AM05 gives Cs2K2OsO4 (C2/m) (remark: doubtful: the gap is so narrow that the bands may be inverted) a hole effective mass (harmonic mean over directions) of 4.121 m_0.
r2SCAN gives an isolated sheet of Ga2TeSe (P6_3mc) (1-layer-thick film) a hole effective mass (harmonic mean over directions) of 0.205 m_0.
r2SCAN predicts that Tl4Cr2F2I3Cl3 (C2) has a hole effective mass (harmonic mean over directions) of 1.829 m_0, a largest local spin magnetic moment μ_spin of 3.320 Bohr magnetons and an E_mix (ref. Tl2CrFCl3 and Tl2CrFI3, both Immm) of -6.534 meV per atom.
TASK predicts that Ca2SnSe4 (Pbam) (remark: doubtful) has a hole effective mass (harmonic mean over directions) of 1.397 m_0.
PBEsol predicts that Y3Sc3In2N8 (P2/m) has a hole effective mass (harmonic mean over directions) of 0.406 m_0.
r2SCAN gives KAgReBr3Cl3 (P1) (remark: doubtful) a hole effective mass (harmonic mean over directions) of 3.115 m_0.
r2SCAN+D4+SOC predicts that Rb3K2CuP2 (R-3m) (remark: doubtful) has a hole effective mass (harmonic mean over directions) of 1.562 m_0.
r2SCAN predicts that Au4ZnHgGe2S8 (Pm) (remark: doubtful) has a hole effective mass (harmonic mean over directions) of 0.699 m_0.